When a reconstructed, F-bearing fluorinated monoclinic ZrO2(-111) surface with 3.0 HF adsorbed per nm² (surface unit cell of 1.33 nm²) is calculated with HSE06//r2SCAN+rVV10 (remark: a rebuilt layer, which a real surface needn't reach), the change in vacuum level on surface modification, aligned to the potential in the slab interior is -0.07 eV.